First-principles data

compound	space group	system	theory	remark	lattice thermal conductivity κL at 200 K [W/(m·K)]	lattice thermal conductivity κL at 400 K [W/(m·K)]	lattice thermal conductivity κL at 600 K [W/(m·K)]
4H-SiC	P63mc	Ag on C's site, 4H polytype, hexagonal (h) C site, charge +3, no free-carrier scattering, 1e20 defects/cm³, averaged over directions	PBEsol (partly with r2SCAN force constants) + T-matrix and Boltzmann transport	the same calculation in r2SCAN missed its lab check on dopants that give free carriers; the defect's scattering is probably a little low; from a small supercell, whose images affect the defect strongly	178	117	86.7